Simulation summary

When a free-standing (010) film of 6 cation layers cut from antipolar orthorhombic (Pbca) HfO2 (indexed on a 10.0 × 5.2 × 5.0 Å cell, with 2 × (O replaced by 2 F) on each face per 50 Å² cell) is calculated with r²SCAN on r²SCAN+rVV10 geometries (remark: not checked against measurements; the bare film is only metastable), the reaction energy ΔE$_r$ of the pristine film with HF, releasing H$_2$O, per O replaced by 2 F (negative if favourable) is -3.142 eV.

We ran PBEsol on r²SCAN+rVV10 geometries on a slab model of the orthorhombic Pca21 Hf$_{0.5}$Zr$_{0.5}$O$_2$ (111) surface (free-standing, 5 cation layers) (polar axis c, Hf and Zr in alternate planes, at -1.5% biaxial strain, with 1 × (OH⁻ added on the positive face and H⁺ added on the negative face) per 44 Å² cell) (remark: not checked against measurements; the bare film is only metastable) and found that its reaction energy relative to the bare film per pair of charges added to the surfaces, with uptake of H$_2$O (negative if favorable) is -2.333 eV.